PdSe2O5 [C2/c, monoclinic], -3% (010) biaxial strain by HSE06@PBE → calculated lowest direct bandgap 2.361 eV
WMo3Se3Te5 [P3m1, trigonal], shear strain of +3.38% between the [1-100] and [0001] directions by GLLB-SC → calculated bandgap energy 0.72 eV